Computed values

| crystal | symmetry | case | method | hole effective mass (harmonic mean over directions) [m₀] | strain energy per atom [meV per atom] | shear stress τ [GPa] |
|---|---|---|---|---|---|---|
| monoclinic ordered Ge1.5Si1.5N4 | Pm, no. 6 | +1.5% shear strain between [100] and [010] | PBE | 1.204 | 0.642 | 1.171 |